Simulation summary

Ca8Pt2Au3 (space group Cmmm) by DFT-r2SCAN => reflectivity at 450 nm 54 %, reflectivity at 550 nm 66 %, reflectivity at 633 nm 70 %, reflectivity at 650 nm 70 %
rhombohedral Mg4Rh2AgAu (space group R-3m) by DFT-r2SCAN => reflectivity at 450 nm 50 %, reflectivity at 550 nm 52 %, reflectivity at 633 nm 65 %, reflectivity at 650 nm 66 %
orthorhombic Hf6CoPt2 (space group Amm2) by DFT-r2SCAN => reflectivity at 450 nm 51 %, reflectivity at 550 nm 52 %, reflectivity at 633 nm 55 %, reflectivity at 650 nm 55 %
tetragonal LaRuSn3 (space group I4mm) by DFT-r2SCAN => reflectivity at 450 nm 46 %, reflectivity at 550 nm 53 %, reflectivity at 633 nm 53 %, reflectivity at 650 nm 53 %
cubic PbTe3 (space group Im-3m) by r²SCAN+rVV10 => reflectivity at 450 nm 77 %, reflectivity at 550 nm 74 %, reflectivity at 633 nm 60 %, reflectivity at 650 nm 56 %
TaMnFe4 (space group F-43m) by DFT-r2SCAN => reflectivity at 450 nm 55 %, reflectivity at 550 nm 62 %, reflectivity at 633 nm 61 %, reflectivity at 650 nm 60 %
orthorhombic NbIrB3 (space group Cmcm) by DFT-r2SCAN => reflectivity at 450 nm 56 %, reflectivity at 550 nm 51 %, reflectivity at 633 nm 53 %, reflectivity at 650 nm 54 %
hexagonal SrCo2Al9 (space group P6/mmm) by DFT-r2SCAN => reflectivity at 450 nm 56 %, reflectivity at 550 nm 60 %, reflectivity at 633 nm 59 %, reflectivity at 650 nm 59 %
tetragonal Ba2Mg4InGe3 (space group P-4m2) by DFT-r2SCAN => reflectivity at 450 nm 50 %, reflectivity at 550 nm 43 %, reflectivity at 633 nm 38 %, reflectivity at 650 nm 38 %
tetragonal Ba2PdPt4Sb3 (space group P-4m2) by DFT-r2SCAN => reflectivity at 450 nm 44 %, reflectivity at 550 nm 51 %, reflectivity at 633 nm 46 %, reflectivity at 650 nm 46 %
rhombohedral Sc4Ir2PdGa (space group R-3m) by DFT-r2SCAN => reflectivity at 450 nm 33 %, reflectivity at 550 nm 35 %, reflectivity at 633 nm 44 %, reflectivity at 650 nm 47 %
cubic HfMnCu4 (space group F-43m) by DFT-r2SCAN => reflectivity at 450 nm 50 %, reflectivity at 550 nm 58 %, reflectivity at 633 nm 61 %, reflectivity at 650 nm 61 %
orthorhombic La2Pd3Si5 (space group Ibam) by DFT-r2SCAN => reflectivity at 450 nm 47 %, reflectivity at 550 nm 49 %, reflectivity at 633 nm 50 %, reflectivity at 650 nm 50 %
monoclinic Ag2Ga8Al (space group C2/m) by DFT-r2SCAN => reflectivity at 450 nm 76 %, reflectivity at 550 nm 73 %, reflectivity at 633 nm 72 %, reflectivity at 650 nm 72 %
rhombohedral LaAgO3 (space group R-3c) by DFT-r2SCAN => reflectivity at 450 nm 27 %, reflectivity at 550 nm 26 %, reflectivity at 633 nm 33 %, reflectivity at 650 nm 39 %
tetragonal Co2B (space group I4/mcm) by DFT-r2SCAN => reflectivity at 450 nm 53 %, reflectivity at 550 nm 52 %, reflectivity at 633 nm 57 %, reflectivity at 650 nm 58 %